Calculated properties

Nb3Ru (space group Cmcm, orthorhombic) / DFT-PBEsol / calculated energy band gap 0.0 eV
GeRhTe3 (space group R-3), sheet, 2 layers / DFT (LDA) / IP 5.1 eV